Calculated properties

crystal, space group, system, theory, remark, result
Pt(111) with 3.7 O/nm² on the terrace, -, "etch step *PtO + *O → PtO2(g) (the Pt is an adatom, and takes O from the terrace), 1.07 nm^2 surface supercell", r2SCAN+rVV10, its electronic state is in doubt, zero-point correction to the activation barrier -0.03 eV; ZPE correction to ΔEr to the separated products -0.04 eV
polar Pca2₁ ZrO2 with cation-site fractions of 6.25% Y and 6.25% Nb, -, "Zr28Y2Nb2O64 SQS supercell, one configuration, matched to the polar phase's (001) plane at 0% biaxial strain, own lowest-energy orientation", r2SCAN+rVV10, -, effective coordination number of Y 6.8; mean bond length around Y 2.263 angstrom; effective coordination number of Zr 6.7; mean bond length around Zr 2.146 angstrom; effective coordination number of Nb 6.4; mean bond length around Nb 2.042 angstrom
underdense amorphous InGaZnO4 of density 5.53 g/cm³, -, "In atom (bonded to 5 O and 1 H; to 5 O without the defect; 2.11 Å from the defect) at an O vacancy holding two H (charge +2; as one H on metal and a hydroxyl; the missing O was bonded to 3 In and 1 Ga; nearest metals Ga at 1.9 Å, In at 2.3 Å, In at 2.4 Å, In at 2.6 Å and In at 3.5 Å)", LAK on r2SCAN geometries, "such values missed their lab check, which had only other elements; a learned potential made the glass; includes a lasting rearrangement of the glass", C_Q(¹¹⁵In) 246 MHz
gaseous RuBr2(CO)4⁻, -, "doublet, in loosely held pieces, anion of: dibromotetracarbonylruthenium", ωB97X-D3(BJ), -, stockholder (Hirshfeld) charge on Ru 0.22 e; partial charge per Br atom (Hirshfeld) -0.40 e; Ru Hirshfeld spin population 0.62; Hirshfeld spin density on each bromine atom 0.04
gas-phase dissociative ionization e⁻ + EtNH2 → CH3CHNH2 + H⁺ + 2 e⁻, -, parent molecule: ethylamine, B2GP-PLYP-D3(BJ)//ωB97X-D3(BJ), this method's mean absolute error is over its lab check's limit, thermochemical threshold at 0 K 17.35 eV
cubic Y2O3, Ia-3, "Pb on Y's site, on the 8a site with 6 O neighbours at a mean 2.28 Å, in the growth that favours it most, with chemical potentials relative to the elements of -1.39 eV for Pb and -8.04 eV for Y", r2SCAN with HSE06 band edges, not checked against measurements, ΔEf(q = +1) with the Fermi energy at the VBM -1.63 eV; ΔEf(q = 0) with the Fermi energy at the VBM 1.11 eV; ΔEf(q = -1) with the Fermi energy at the VBM 3.54 eV; ΔEf(q = -2) with the Fermi energy at the VBM 8.90 eV; ΔEf(q = -3) with the Fermi energy at the VBM 14.48 eV; midgap formation energy 0.71 eV
the gas-phase dissociative electron attachment e⁻ + SeO2F → SeOF⁻ + O, -, -, CCSD(T)//ωB97X-D3(BJ), not checked against measurements, thermochemical threshold at 0 K 0.71 eV
amorphous In-Ga-Zn oxide (In:Ga:Zn = 1:3:2), -, "O atom (neighbours Ga at 1.75 Å (which has 3 O), Ga at 1.86 Å (4 O); 2.83 Å from the defect) at an O vacancy holding one H (charge +1; as H on metal; the missing O was bonded to 2 Ga and 1 Zn; nearest metals Ga at 1.9 Å, Zn at 1.9 Å, Ga at 2.4 Å, Ga at 3.7 Å and Zn at 3.9 Å)", HSE06 ΔSCF on r2SCAN geometries, "not checked against measurements; a learned potential made the glass; without the cell's charged background, about 0.2 eV higher per unit of positive charge", ΔEB(O 1s) with respect to the pristine-film O average 0.28 eV